Computed values

Crystal	Method	Result
P42/mnm TaO2(101) on R-3c Al2O3(0001), fit 4	r2SCAN+rVV10	shortest film–substrate distance 1.78 angstrom; interfacial dipole energy 1.02 eV
cubic vanadium dihydride (111) deposited on cubic aluminum antimonide (111)B	r2SCAN+rVV10	shortest film–substrate distance 1.78 angstrom; interfacial dipole energy -0.531 eV
cubic carbon(110) deposited on tetragonal bismuth oxyselenide (112)	r2SCAN+rVV10	shortest film–substrate distance 2.01 angstrom
orthorhombic titanium monosilicide (001) deposited on tetragonal bismuth oxyfluoride (001)	r2SCAN+rVV10	shortest film–substrate distance 1.99 angstrom; interfacial dipole energy 0.434 eV
bcc molybdenum(100) deposited on tetragonal zirconia(001), lattice match 2	r2SCAN+rVV10	shortest film–substrate distance 2.03 angstrom; interfacial dipole energy -0.560 eV
P42/mnm IrO2(100) on Cmcm La3TaO7(001)	r2SCAN+rVV10	shortest film–substrate distance 1.99 angstrom; interfacial dipole energy 0.558 eV
P63/mmc Ru(10-11) on R-3m Sr3P2O8(0001), fit 2	r2SCAN+rVV10	shortest film–substrate distance 2.41 angstrom; interfacial dipole energy 3.38 eV
tetragonal ditantalum boride (001) deposited on cubic aluminum arsenide (100)	r2SCAN+rVV10	shortest film–substrate distance 2.35 angstrom; interfacial dipole energy -0.498 eV
P42/mnm IrO2(100) on Ia-3 La2O3(110)	r2SCAN+rVV10	shortest film–substrate distance 1.91 angstrom; interfacial dipole energy 3.39 eV
cubic cobalt disilicide (110) deposited on hexagonal copper(I) iodide (11-20)	r2SCAN+rVV10	shortest film–substrate distance 2.40 angstrom; interfacial dipole energy 0.301 eV
fcc gold(111) deposited on B1 potassium iodide (100)	r2SCAN+rVV10	shortest film–substrate distance 3.11 angstrom; interfacial dipole energy 1.46 eV
tetragonal zirconium monosulfide (001) deposited on hexagonal aluminum nitride (10-10)	r2SCAN+rVV10	shortest film–substrate distance 2.13 angstrom; interfacial dipole energy -0.278 eV
trigonal Co2AlSi2(01-11) deposited on orthorhombic V2MoO8(010)	r2SCAN+rVV10	shortest film–substrate distance 1.69 angstrom; interfacial dipole energy -1.33 eV
R-3m MoB2(01-12) on P63mc InN(0001)A, fit 2	r2SCAN+rVV10	shortest film–substrate distance 1.41 angstrom; interfacial dipole energy 0.324 eV
trigonal silver subfluoride (10-10) deposited on tetragonal lanthanum copper oxysulfide (101)	r2SCAN+rVV10	shortest film–substrate distance 2.24 angstrom; interfacial dipole energy 2.22 eV
C15 MgCu2(110) deposited on cubic barium stannate (110)	r2SCAN+rVV10	shortest film–substrate distance 1.91 angstrom; interfacial dipole energy -0.499 eV